| Compound | Space group | Method | Result |
|---|---|---|---|
| CrAm2SbO7 | Imma | r²SCAN+U | magnetization 0.75 T |
| RbTl2RhBr6 | P21/c | r²SCAN+rVV10 | rubidium 4p occupation number per atom 6.0; centre of gravity of the occupied Rb 4p states with respect to the top of the valence band -10.25 eV; thallium 6s occupation number per atom 1.9; centre of gravity of the occupied Tl 6s states with respect to the top of the valence band -3.82 eV; thallium 6p occupation number per atom 0.9; rhodium 4d occupation number per atom 7.8 |
| Sc2SiS | Cmcm | r²SCAN | D(EF) 0.44 per eV per atom |
| Zr5MnSb3 | P-62m | r²SCAN | D(EF) with spin-orbit interaction 0.57 per eV per atom |
| C15H12ClF2N3O3 | P-1 | r²SCAN+rVV10 | mean net atomic charge of C from Bader analysis 0.54 e; mean net atomic charge of H from Bader analysis 0.07 e; mean net atomic charge of O from Bader analysis -1.19 e; mean net atomic charge of N from Bader analysis -1.29 e; mean net atomic charge of Cl from Bader analysis -0.19 e; mean net atomic charge of F from Bader analysis -0.67 e |
| BaPa2O6 | P-3m1 | r²SCAN | average volume per atom 14.8 Å³/atom |
| Sc2NiCuGa4 | Amm2 | r²SCAN | volume-normalized absorption cross section of a small nanosphere in water (400–700 nm) 13 μm²/μm³; volume-normalized absorption cross section of a small nanosphere in water (700–1350 nm) 4.1 μm²/μm³ |
| Nb5ZnSb2 | I4/mcm | r²SCAN | unscreened intraband plasma energy 2.62 eV; minimum unscreened plasma energy over polarizations 2.40 eV; first (lowest) plasmon energy 19.29 eV; −ε1/ε2 at 633 nm 0.08; solar energy absorption of an opaque layer 41 %; visible transmittance T_vis at a film thickness of 10 nm 21 % |
| CsK2CeI8 | P2/m | r²SCAN+rVV10 | magnitude of ms(Ce) with SOC 0.33 Bohr magnetons; spin contribution to the total magnetic moment with SOC 0.24 μB per formula unit |
| CuAuZn5 | Imma | r²SCAN | D(EF) with spin-orbit interaction 0.22 per eV per atom |
| AgCu2MnSe4 | I-42m | r²SCAN | average volume per atom 22.3 Å³/atom |
| Rb3MnSc2S6 | C2/m | r²SCAN | electron effective mass mn* (density of states) 9.9 m0; effective conduction band density of states (300 K) 7.8e+20 cm^-3; CB1–CB2 separation within the CBM spin channel 1.13 eV; effective hole mass 9.1 m0; hole DOS effective mass 10 m0; effective density of states for holes at T = 300 K 7.9e+20 cm^-3 |
| MnCoPdAl | F-43m | r²SCAN | average volume per atom 13.2 Å³/atom |
| Pd3VTe4 | R3m | r²SCAN+rVV10 | D(EF) with spin-orbit interaction 0.44 per eV per atom |
| LiCr5Se8 | Cm | r²SCAN | net magnetic moment μ 1.07 μB per atom |
| Y5CuIn4 | P4/mmm | r²SCAN | shortest Y–Cu distance 3.01 Å; shortest Y–In distance 3.27 Å |
| Y6Si2AsTe3 | C2/m | r²SCAN+rVV10 | electric field gradient Vzz at Si 0.29 ×10²¹ V/m²; EFG asymmetry parameter η at the Si site 0.10; electric field gradient Vzz at As 0.91 ×10²¹ V/m²; EFG asymmetry parameter η at the As site 0.55; magnitude of the As quadrupole coupling constant 6.83 MHz; highest NQR transition frequency for As 3.58 MHz |
| YNi4Al | F-43m | r²SCAN | reflectivity at 450 nm 47 %; reflectivity at 550 nm 47 %; reflectivity at 633 nm 60 %; reflectivity at 650 nm 62 % |
| Sr4As2O | I4/mmm | r²SCAN+rVV10 | energy separation between the two highest valence bands 0.00 eV |
| FrRbVS3 | C2/m | r²SCAN+rVV10 | shortest V–S distance 2.14 Å; shortest Rb–S distance 3.31 Å; shortest Fr–S distance 3.51 Å |
| Y2Pd2Pt4P | I4/mmm | r²SCAN | real part ε1 of the complex permittivity for 633 nm light -0.21; imaginary dielectric function ε2(633 nm) 15 |
| Co2TiGe | P63/mmc | r²SCAN | closest Co–Co contact distance 2.34 Å; shortest Co–Ge distance 2.41 Å; shortest Co–Ti distance 2.57 Å |
| Sr2Mn3(HPO4)2(PO4)2 | P21/c | r²SCAN+U shifted to the HSE06 gap | long-wavelength refractive index 1.65; high-frequency dielectric constant 2.74; refractive index at 589 nm 1.67; long-wavelength birefringence 0.022; birefringence at 589 nm 0.023; Abbe number 69 |
| La3RhIn2Al3 | P-62m | r²SCAN | volume-normalized absorption cross section of a small nanosphere in water (400–700 nm) 15 μm²/μm³; volume-normalized absorption cross section of a small nanosphere in water (700–1350 nm) 5.3 μm²/μm³ |